DFT results

## an intermediate of the gas-phase ligand exchange Mo((CH3)3CN)2(N(CH3)2)2 + AlH3 → MoH((CH3)3CN)2(N(CH3)2) + AlH2(N(CH3)2), singlet, with both the old and the new bonds
ωB97X-D3(BJ) results
d(Mo–N) for the bond broken by the reaction: 2.21 Å
Mayer bond order of the Mo–N bond broken in the reaction: 0.46
d(Al–H) for the bond broken by the reaction: 1.67 Å
Mayer bond order of the Al–H bond broken in the reaction: 0.56
Mo–H distance (bond formed in the reaction): 1.94 Å
molybdenum-hydrogen bond order from Mayer analysis for the bond that the reaction forms: 0.32

## the gas-phase reaction Mo(N(CH3)2)4 + Si(NH2)4 → Mo(N(CH3)2)3(NH2) + Si(NH2)3(N(CH3)2), second reactant: a molecular model of an amino group; surface modeled: silicon nitride
ωB97X-D3(BJ) results
length of the first reactant's molybdenum–nitrogen bond undergoing reaction: 1.93 Å
Mayer bond order in reactant 1 of the Mo–N bond involved in the reaction: 0.96
Hirshfeld charge of Mo in the first reactant: 0.64 e
second reactant's reacting Si–N bond length: 1.72 Å
Mayer bond order of the second reactant's reacting silicon–nitrogen bond: 1.18
charge on the silicon centre in the second reactant by Hirshfeld partitioning: 0.46 e